Task: estimate the PBEsol on r²SCAN+rVV10 geometries result for an unsupported (101) nanosheet comprising 6 cationic layers of t-HfO₂ (P42/nmc) (indexed on a 3.6 × 3.6 × 5.2 Å cell, bare, doped with 1 Zr for Hf per 45 Å² cell, dopants in the outermost cation layer) (remark: the same calculation in r2SCAN+rVV10 missed its lab check; the doped film is only metastable; the doped film is only metastable with the dopants in the middle).
Answer: segregation energy from the film's middle (negative if favorable) -0.093 eV per Zr